NaAgAl2S4 (space group I-4); r2SCAN; cell volume per atom: 22 A^3/atom
HgZn3S3Se (space group P3m1, no. 156); GLLB-SC; hole conductivity effective mass (directional harmonic mean): 0.409 mₑ
Zn2HfO4 (space group C2/m); r2SCAN; CBM effective mass: 0.36 mₑ
Ca3SeC3 (space group P-6m2, no. 187); PBEsol; lowest Γ-point phonon frequency excluding acoustic modes (imaginary reported as negative): 80.11 cm⁻¹
In4Al3P6Sb (space group Cm); HSE06; computed bandgap energy: 1.8 eV
BaMg2Au (space group Cmcm, no. 63); MACE-MPA-0 (machine-learned potential); bulk modulus B_0: 30 GPa
ZrVPb (space group I4/mmm, no. 139); AM05; electronic DOS in a window of about ±0.2 eV centered on the Fermi energy: 0.699 states/eV per atom
InAl6P4Sb3 (space group Cm, no. 8); PET-OMat-S+D3(BJ) (machine-learned potential); Hill-averaged shear modulus G_H: 33.95 GPa; Hill-averaged Young's modulus: 87.01 GPa; max. Γ phonon freq. (computed cell): 434.5 cm⁻¹; ν_VRH: 0.282; empirical-model Hv: 5.126 GPa; polycrystalline P-wave velocity: 5.454 km s⁻¹